Simulation summary

Within r²SCAN+D3(BJ), ZrTe2S (P21/m) is found to have a cell volume per atom of 25.8 Å³ per atom.

A neutral Ti vacancy in Ti2NbCN2 (I4/mmm) (30-atom cell) was studied in r²SCAN+rVV10, where its electronic DOS in a window of about ±0.4 eV centered on the Fermi energy equals 0.302 states/eV per atom.

Within HSE06 hybrid DFT, double perovskite Cs2AgAuCl6 (I4/mmm, No. 139) is found to have a calculated largest Eg near the Fermi energy of 1.992 eV and a calculated electronic gap between occupied and empty levels of 1.492 eV.

A (110) slab of Sr2Ca2In2N (I4_1/amd, No. 141) (9.1-Å-thick slab) was studied in vdW-DF2, where its electronic DOS in a window of about ±0.2 eV centered on the Fermi energy equals 0.498 states/eV per atom.

Within HSE06 hybrid DFT, Al substituting for Co in CoPdCuSn (P3m1) (1 in 9) is found to have an electronic DOS in a window of about ±0.4 eV centered on the Fermi energy of 0.331 states/eV per atom.

Within HSE06 hybrid DFT, a (100) slab of Au3SbBi2 (Cmcm, No. 63) (13.6-Å-thick slab) is found to have an electronic DOS in a window of about ±0.2 eV centered on the Fermi energy of 0.348 states/eV per atom.

Within r2SCAN meta-GGA, CsRb4CuSb2 (R-3m, No. 166) is found to have an effective mass of electrons of 0.22 mₑ.

Within r²SCAN+SOC, a two-dimensional crystal of PdZrWSe6 (Cm, No. 8) (number of layers: 1) is found to have a calculated energy gap of 0.00 eV.

A S substitutional on Te (site 2 of 2) in La4GeTe3 (Cmmm, No. 65) (1 out of 12) was studied in DFT-LDA, where its electronic DOS in a window of about ±0.4 eV centered on the Fermi energy equals 0.412 states/eV per atom.

A (110) slab of Nb2V2C3 (C2/m, No. 12) (8.7-Å-thick slab) was studied in vdW-DF2 (remark: doubtful: it includes the strain energy of another functional's geometry), where its surface formation energy equals 2.51 J/m^2.

Within GGA-PBEsol, a (100) slab of Sc2Mn2CSi2 (I4/mmm, No. 139) (5.7-Å-thick slab) is found to have a magnetization M of 0.33 μB per atom.

Within PBEsol+DMFT, a neutral Sr vacancy in Sr2FeAs2O6 (C2/m) (33-atom cell) is found to have a highest long-lived on-site d-electron moment in the paramagnetic (PM) phase of 4.755 μ_B and a max. d-shell μ_inst of 4.779 μ_B.

GaAlSe3 (R3c, No. 161) was studied in GGA-PBEsol, where its cell volume per atom equals 20.8 Å³ per atom.

Ga3Al2N2P3 (I-4m2, No. 119) was studied in GGA-PBEsol, where its heat of formation equals -0.46 eV atom⁻¹.

Within HISS, Sr8Sb5Te (I-4) is found to have an electronic DOS in a window of about ±0.4 eV centered on the Fermi energy of 0.492 states/eV per atom.

Within r2SCAN meta-GGA, a S substitutional on O in BaLu2O4 (I4_1/amd, No. 141) (1 out of 16) is found to have a substitution energy of 2.39 eV.

Within GGA-PBEsol, a (10-10) slab of Ca2Ag (thickness ~7 Å, La replacing the outermost Ca atoms) is found to have a work function of 2.86 eV.

Ag3TeSe3Br (R3m, No. 160) was studied in SCAN+rVV10, where its calculated largest Eg near the Fermi energy equals 1.116 eV and its calculated electronic gap between occupied and empty levels equals 1.116 eV.

A (100) slab of Fe2Pd8Ag (C2/m, No. 12) (6.6-Å-thick slab) was studied in GGA-PBEsol, where its mean NN distance equals 2.528 Å, its vertical distance between the film's topmost and bottommost nuclei equals 5.361 Å and its closest atom–atom distance equals 2.440 Å.

Ni2Pd4AgBi (P4/mmm) was studied in GGA-PBEsol, where its magnetization M equals 0.10 μB per atom.

Neutral H at an interstitial site in BeP2 (beryllium diphosphide) (P2_1/c, No. 14) (supercell size: 24 atoms) was studied in r2SCAN meta-GGA, where its calculated largest Eg near the Fermi energy equals 1.184 eV and its calculated electronic gap between occupied and empty levels equals 0.000 eV.

The (010) surface of Mo2AsS2 (P21/m) (6.3 Å film) was studied in r2SCAN meta-GGA, where its mean NN distance equals 2.333 Å, its vertical distance between the film's topmost and bottommost nuclei equals 5.491 Å and its closest atom–atom distance equals 2.228 Å.

MgHfO3 (magnesium hafnate) (R-3, No. 148) was studied in HSEsol, where its calculated energy gap equals 6.63 eV.

Within r²SCAN+D3(BJ)-ATM, a (010) slab of BaCaC2O6 (P2_1/m, No. 11) (7.8-Å-thick slab) is found to have a conduction band minimum below the vacuum level of 1.18 eV.

A Ge substitutional on As in BaMgAsH (P3m1, No. 156) (1 out of 9) was studied in DSH (remark: doubtful), where its calculated largest Eg near the Fermi energy equals 1.366 eV.

Within PET-MAD-S 1.6 (machine-learned potential), NbMo2WIr8Al4 (I4/mmm, No. 139) is found to have a transverse wave speed cT in a polycrystalline solid of 3.021 km/s and a Debye characteristic temperature from elastic data of 410.6 K.

Within HSE06+D3, a two-dimensional crystal of BiSbS3 (C2/m, No. 12) (number of layers: 1) is found to have an ionisation energy of 6.62 eV.

Within HSE03, Pd5Ag (P4/mmm) is found to have an electronic DOS in a window of about ±0.4 eV centered on the Fermi energy of 1.022 states/eV per atom.

A two-dimensional crystal of OsO2Cl2 was studied in GGA-PBEsol, where its electronic DOS in a window of about ±0.4 eV centered on the Fermi energy equals 0.717 states/eV per atom.

Within r2SCAN meta-GGA, neutral O at an interstitial site in RbSnBi (P6_3mc, No. 186) (supercell size: 24 atoms) is found to have a calculated electronic gap between occupied and empty levels of 0.000 eV.

Within r2SCAN meta-GGA, a neutral vacancy on the Te sublattice (site 4 of 4) in HgZn3Te4 (Pm, No. 6) (supercell size: 32 atoms) is found to have an average nearest-neighbor outward relaxation at the defect site of -0.198 Å and a maximum atomic displacement in the host lattice of 0.938 Å.

The (010) surface of CoNi (Pnma) (7.9 Å film) was studied in HSE03, where its electronic DOS in a window of about ±0.2 eV centered on the Fermi energy equals 0.300 states/eV per atom, its spin polarization ratio near the Fermi energy equals -9.05 % and its highest spin magnetic moment among all atomic sites equals 2.176 μ_B.